First-principles data

1. ZrNiPd<sub>2</sub> (space group P4/mmm, No. 123): r2SCAN electrical resistivity of a square nanowire 8 nm wide at 300 K (r2SCAN) 32.3 micro-ohm cm
2. YbGa (space group Cmcm, No. 63): r2SCAN electrical resistivity of a square nanowire 8 nm wide at 300 K (r2SCAN) 33.8 micro-ohm cm